ilmenite NaNbO3
functional: r²SCAN
remark: without LO-TO splitting
highest-frequency Γ mode without LO–TO splitting: 795 cm⁻¹

Ag2CuSbS4 [I-4]
functional: GGA-PBEsol
remark: without LO-TO splitting
highest-frequency Γ mode without LO–TO splitting: 320 cm⁻¹

Zr3O2S [P63/mmc]
functional: MACE-MPA-0 (machine-learned potential)
remark: without LO-TO splitting
highest-frequency Γ mode without LO–TO splitting: 343 cm⁻¹

Ag6InSb [P-6m2]
functional: GGA-PBEsol
remark: without LO-TO splitting
highest-frequency Γ mode without LO–TO splitting: 157 cm⁻¹

SnGeTiO6 [P312], on the lattice of SnGeSiO6
functional: GGA-PBEsol
remark: without LO-TO splitting
highest-frequency Γ mode without LO–TO splitting: 810 cm⁻¹

ZnIn2SnO6 [R3], under uniaxial strain of +2.4% in the [0001] direction
functional: GGA-PBEsol
remark: without LO-TO splitting
highest-frequency Γ mode without LO–TO splitting: 602 cm⁻¹

In3GaAs4 [P-4m2], lattice fixed to that of In3GaSb4
functional: HSE
remark: without LO-TO splitting
highest-frequency Γ mode without LO–TO splitting: 198 cm⁻¹

Al6PAs5 [C222]
functional: r²SCAN
remark: without LO-TO splitting
highest-frequency Γ mode without LO–TO splitting: 424 cm⁻¹

stannite Cu2HgGeTe4
functional: PET-OMAD-S (machine-learned potential)
remark: without LO-TO splitting
highest-frequency Γ mode without LO–TO splitting: 216 cm⁻¹

IrAgCu2 [P4/mmm], P = 10 GPa
functional: GGA-PBEsol
remark: without LO-TO splitting
highest-frequency Γ mode without LO–TO splitting: 258 cm⁻¹

Hg2SnSiP4 [I-4]
functional: r²SCAN
remark: without LO-TO splitting
highest-frequency Γ mode without LO–TO splitting: 450 cm⁻¹

LiScSn2O6 [R3], -2.4% uniaxial strain along [0001]
functional: r²SCAN
remark: without LO-TO splitting
highest-frequency Γ mode without LO–TO splitting: 712 cm⁻¹

Ta2Ru2IrCo3 [C2/m]
functional: PET-OMat-S (machine-learned potential)
remark: without LO-TO splitting
highest-frequency Γ mode without LO–TO splitting: 261 cm⁻¹

Cd2AgSn [F-43m]
functional: GGA-PBEsol
remark: without LO-TO splitting
highest-frequency Γ mode without LO–TO splitting: 97 cm⁻¹

elpasolite Cs2KCuF6, (111) plane strained biaxially by -1.6%
functional: r²SCAN
remark: without LO-TO splitting
highest-frequency Γ mode without LO–TO splitting: 498 cm⁻¹

InGaB2As3Sb [Cm]
functional: r²SCAN
remark: without LO-TO splitting
highest-frequency Γ mode without LO–TO splitting: 603 cm⁻¹

V3RuN [Pm-3m]
functional: GGA-PBEsol
remark: without LO-TO splitting
highest-frequency Γ mode without LO–TO splitting: 747 cm⁻¹

La3As2Se [Immm], on the lattice of La3As2S
functional: HISS
remark: without LO-TO splitting
highest-frequency Γ mode without LO–TO splitting: 185 cm⁻¹

RhAgCu2 [Pmm2]
functional: PET-OMAD-S (machine-learned potential)
remark: without LO-TO splitting
highest-frequency Γ mode without LO–TO splitting: 242 cm⁻¹

MoP2 [C2/m], (001) plane strained biaxially by -1.5%
functional: r²SCAN
remark: without LO-TO splitting
highest-frequency Γ mode without LO–TO splitting: 488 cm⁻¹

K2CaH3F [Immm]
functional: PBEsol+D4
remark: without LO-TO splitting
highest-frequency Γ mode without LO–TO splitting: 1292 cm⁻¹

LaPbO2Br [I4mm], +2% biaxial strain in the (001) plane
functional: r²SCAN
remark: without LO-TO splitting
highest-frequency Γ mode without LO–TO splitting: 414 cm⁻¹

SnGe7C4 [P3m1]
functional: r²SCAN
remark: without LO-TO splitting
highest-frequency Γ mode without LO–TO splitting: 674 cm⁻¹

Cr4N [Cmmm], P = 7.5 GPa
functional: GGA-PBEsol
remark: without LO-TO splitting
highest-frequency Γ mode without LO–TO splitting: 683 cm⁻¹

Ca3PbO5 [P-43m]
functional: HSE
remark: without LO-TO splitting
highest-frequency Γ mode without LO–TO splitting: 627 cm⁻¹

L12 HfPt3
functional: PET-OMat-S (machine-learned potential)
remark: without LO-TO splitting
highest-frequency Γ mode without LO–TO splitting: 160 cm⁻¹

Pb4S6SeTe [R3m]
functional: PET-OMat-S (machine-learned potential)
remark: without LO-TO splitting
highest-frequency Γ mode without LO–TO splitting: 325 cm⁻¹

In2Ga2AlAs5 [R3m]
functional: GGA-PBEsol
remark: without LO-TO splitting
highest-frequency Γ mode without LO–TO splitting: 356 cm⁻¹

SnSi3 [P2/m]
functional: r²SCAN
remark: without LO-TO splitting
highest-frequency Γ mode without LO–TO splitting: 475 cm⁻¹

Lu2TiO5 [Cmcm]
functional: GGA-PBEsol
remark: without LO-TO splitting
highest-frequency Γ mode without LO–TO splitting: 742 cm⁻¹

LaCu2Sn3 [P6/mmm]
functional: MACE-MPA-0 (machine-learned potential)
remark: without LO-TO splitting
highest-frequency Γ mode without LO–TO splitting: 176 cm⁻¹

ZrAg2 [I4/mmm]
functional: HSE
remark: without LO-TO splitting
highest-frequency Γ mode without LO–TO splitting: 187 cm⁻¹